{"compound": "stibnite Sb2S3", "system": "point defect Au_i", "method": "DD-RSH-CAM", "d_min(Au–S), q = +3 [Å]": 2.31, "d_min(Au–S), q = +1 [Å]": 2.29, "d_min(Au–S), q = -1 [Å]": 2.56}